Computed values

the reaction MoH2Cp2* → MoHCp2* + H* on Mo(110) precovered with 11.4 O per nm², 1.75 nm² cell
functional: r2SCAN+rVV10//rev-vdW-DF2
remark: the same calculation in rev-vdW-DF2 missed its lab check on clean surfaces' barriers; an adsorbate's ring lies on the surface, and has nearly left its metal; the layer has a lower arrangement that the search missed; the barrier may be far too high, as the path may not begin at the reactant's lowest pose; the layer rearranges into a higher form than its reference, and a lower one may exist; only an estimate, as no saddle converged
energy barrier for the surface reaction from the adsorbed initial state: 0.79 eV

surface dissociation AlH(N(CH$_{3}$)$_{2}$)* → AlH* + N(CH$_{3}$)$_{2}$* on RuAl(110) with Al/Ru termination
functional: r2SCAN+rVV10//rev-vdW-DF2
remark: the same calculation in rev-vdW-DF2 missed its lab check; the slab's lower magnetic state isn't used
energy barrier for the surface reaction from the adsorbed initial state: 1.04 eV

Ru(acac)2(CO)$_{2}$* → Ru(acac)(CO)$_{2}$* + acac* on Ru(0001)/NH (5.7 NH per nm²), 1.59 nm² cell, acac: acetylacetonate
functional: rev-vdW-DF2
remark: this method missed its lab check on clean surfaces' barriers; DFT didn't follow the whole path
energy barrier for the surface reaction from the adsorbed initial state: 0.88 eV

reaction Ir(EtCp)(chd)* → Ir(EtCp)* + chd* on Ir(211) precovered with 1.6 (EtCp) per nm², 1.82 nm² cell, chd: 1,3-cyclohexadiene
functional: optB88-vdW//rev-vdW-DF2
remark: the same calculation in rev-vdW-DF2 missed its lab check on clean surfaces' barriers; an adsorbate's ring lies on the surface, and has nearly left its metal
energy barrier for the surface reaction from the adsorbed initial state: 0.72 eV

CH$_{3}$CCHC(CH$_{3}$)O* → CH$_{3}$CCHCCH$_{3}$* + O* on the Al-terminated NiAl(100) surface
functional: rev-vdW-DF2
remark: this method missed its lab check; a lower path, on which other bonds change too, may exist
energy barrier for the surface reaction from the adsorbed initial state: 0.45 eV

elementary step cyclo[CCCH$_{2}$CHCHCHCHCH]* → cyclo[CCCH$_{2}$CCHCHCHCH]* + H* on the Al/Cu-terminated θ-CuAl$_{2}$(101) surface
functional: optB88-vdW//rev-vdW-DF2
remark: the same calculation in rev-vdW-DF2 missed its lab check
energy barrier for the surface reaction from the adsorbed initial state: 1.74 eV

Hf(CH$_{3}$)(ads) → Hf(ads) + CH$_{3}$(ads) on HfSi(210) (b < c < a), Si termination
functional: rev-vdW-DF2
remark: this method missed its lab check
energy barrier for the surface reaction from the adsorbed initial state: 1.40 eV

CH$_{2}$CH(a) → CH$_{2}$(a) + CH(a), CoSi$_{2}$(110), Co/Si termination
functional: optB88-vdW//rev-vdW-DF2
remark: the same calculation in rev-vdW-DF2 missed its lab check
energy barrier for the surface reaction from the adsorbed initial state: 1.14 eV